Calculated properties

When AmSF in P4/nmm is calculated with DFT (r2SCAN), the volume magnetization μ0M is 1.32 T and the Fermi-level spin polarization is 100 %.
When Rh2Pt6Cu in C2/m is calculated with DFT (r2SCAN), the volume magnetization μ0M is 0.29 T and the Fermi-level spin polarization is -6 %.
We ran r2SCAN+U+rVV10 on NiK6Cl8 in Fm-3m and found that its volume magnetization μ0M is 0.051 T.
When YCe3Rb3S8 in R-3m is calculated with r2SCAN+rVV10, the volume magnetization μ0M is 0.051 T and the Fermi-level spin polarization is 100 %.